Calculated properties

ωB97M-V/SMD//B3LYP-D4 gives Si-Si bond oxidation by H2O2 in water (silicon cluster model SiH2(SiH3)-SiH3) (1 further explicit water, etchant at 1 mol/L, multistep oxidation) (remark: this method missed its lab check) a gas-phase electronic contribution to ΔG‡ at 25 °C of 123.8 kJ/mol, a continuum solvation contribution to ΔG‡ at 25 °C of -38.4 kJ/mol, a zero-point energy contribution to the Gibbs free energy of activation at 25 °C of 2.7 kJ/mol, a thermal enthalpy term in the activation free energy at 25 °C of -2.6 kJ/mol and a ΔG‡ − ΔH‡ at 25 °C (entropic term, −TΔS‡) of 51.6 kJ/mol.
r2SCAN ΔSCF on r2SCAN+rVV10 geometries predicts that a Ta atom (in Cl3Ta; bonded to 3 Cl, and to 3 N of the surface) of the adsorbed product of the step N-TaCl4* + H → N-TaCl3* + HCl (earlier: TaCl5 binds at N-H and loses Cl as HCl) on θ-TaN(0001), with a full layer of NH in the places of the next N (coverage 1.12 per nm²) (remark: not checked against measurements; an idealized termination; the program warned about the relaxation's electronic state; the slab is probably too thin, so it may be 0.4 eV off; the product may have lower forms; less sure for a transition metal in a compound) has an EB(Ta 4f7/2) + Φ(adsorbate-free surface) − EB(Ta 4f7/2 of Ta bonded to 5 Cl in gas-phase TaCl5) of -6.42 eV, an initial-state Ta 4f7/2 binding energy shift (vs. Ta bound to 5 Cl in gaseous TaCl5, work function of the adsorbate-free surface added) of -3.70 eV and a final-state (FS) term of the Ta 4f7/2 CLS (ref. Ta bound to 5 Cl in TaCl5 gas, adsorbate-free surface WF added) of -2.72 eV.
rev-vdW-DF2 predicts that P in-diffusion at Al-terminated Al3Ti(110) (1.4 P atoms/nm², from its most stable site up to 2.15 Å deep to that 2.15 to 5 Å deep) (remark: not checked against measurements; a host atom moved far off its site; metastable, as a structure with a displaced host atom lies over 1 eV lower; the saddle leads to a state with a displaced host atom; not the effective barrier, as the route passes a lower minimum that would trap the atom) has an energy of the saddle point relative to the starting site, without zero-point energy of 0.61 eV.
r2SCAN ΔSCF predicts that substitutional tellurium next to substitutional selenium in c-Si (charge +2, atom: Si with 3 Si at 2.34 to 2.35 Å and 1 Se at 2.40 Å, 2.4 Å from the defect) (remark: such values missed their lab check; one k-point can split like atoms by about 0.3 eV; the frozen core may make Si's shifts 10 to 20% too large) has a Si 2p core-level shift (CLS) referenced to the ideal bulk crystal of 1.24 eV, a Si 2p initial-state CLS vs. defect-free bulk of 1.29 eV and a core-hole screening component of the silicon 2p XPS chemical shift vs. the defect-free crystal of -0.05 eV.